SnAlCaN3 in R3m
functional: r²SCAN
mass per unit volume: 5.10 g/cm3
E_hull (compound itself excluded from the hull): 138 meV/atom
atomization energy per atom: 4.69 eV per atom

Mg3Li in Fm-3m
functional: PBEsol
calculated electronic band gap: 0.00 eV

orthorhombic RbH2AsO4
functional: r²SCAN
mass per unit volume: 3.28 g/cm3
E_hull (compound itself excluded from the hull): -24 meV/atom
atomization energy per atom: 3.92 eV per atom
observed: RbH2AsO4 (I-42d): density = 3.28 g/cm³ (single crystal)

Cs2TlSbCl6 in Fm-3m
functional: a calculation of effective masses (r2SCAN on HSE06's structure, without spin-orbit coupling)
lowest hole effective mass in any crystal direction: 0.22 m_0
m_h* along the heaviest direction: 0.22 m_0
energy separation between the highest and second-highest valence bands at the VBM k-point: 2.56 eV
larger of the average electron and hole effective masses: 0.38 m_0

TaO4Cl in Cc
functional: r2SCAN+rVV10
cell volume per atom: 14.1 A^3/atom

AgTaO3 in Cc
functional: r²SCAN
ion-clamped dielectric constant: 5.26
wavenumber of the lowest optical phonon at the Γ point: -23 cm⁻¹
highest optical phonon frequency for q → 0 including the nonanalytic term: 853 cm⁻¹

SrPbC2N4 in Pmc2_1
functional: HSE06
calculated minimum direct energy gap: 3.65 eV

RaNaP in P6_3/mmc
functional: r2SCAN+rVV10
ΔH_f: -0.84 eV per atom

AcRbO2 in R-3m, temperature: 300, carriers: holes, doping: 19
functional: r2SCAN's bands with HSE06's correction to the gap (with spin-orbit coupling)
calculated E_g (with SOC): 4.02 eV

SnC2SbH7 in R3m
functional: r2SCAN+rVV10
mass per unit volume: 2.85 g/cm3
E_hull (compound itself excluded from the hull): 74 meV/atom
atomization energy per atom: 3.59 eV per atom

V3Sc2K3O12 in P2_13
functional: r²SCAN
ΔH_f: -2.84 eV per atom

Ti2O2NI in P2_1/m
functional: r²SCAN
minimum plasma energy over polarizations: 0.09 eV
integrated solar absorptance A_sol of an optically flat surface: 58 %
plasmonic quality factor −ε_1/ε_2 at 633 nm: 1.00
power reflection coefficient at 633 nm: 50 %
daylight transmittance at a film thickness of 10 nm: 81 %

Ca3Se2O6Cl2 in C2/m
functional: r²SCAN
ΔH_f: -2.18 eV per atom

huntite-type yttrium gallium borate in R32
functional: r²SCAN
maximum electromechanical coupling coefficient k_t²: 2.4 %
maximum longitudinal piezoelectric strain coefficient: 7.5 pC/N
highest longitudinal piezoelectric stress constant: 0.94 C/m²
highest e31,f of a substrate-clamped film: 1.59 C/m²
largest g_33 over all crystal orientations: 65.0 mV m/N
max. harvester FoM e31,f²/ε: 25.5 GPa

LaAlN2 in I-42d
functional: r²SCAN
net spin moment: 0.00 Bohr magnetons per atom

PdLiH in P4/mmm
functional: r²SCAN
phonon-limited resistivity at 300 K along the most conductive direction (r2SCAN): 2.76 μΩ-cm
resistivity ratio of the least conductive to the most conductive direction at the r2SCAN level: 1.71
phonon-limited resistivity at 77 K from the Ziman formula (r2SCAN): 0.37 μΩ-cm
phonon-limited (1/ρ)(dρ/dT) at T = 300 K from r2SCAN: 0.537 % per K
electron transport lifetime τ_tr at 300 K (Drude model, r2SCAN): 28.1 fs
ħω_p (r²SCAN): 6.76 eV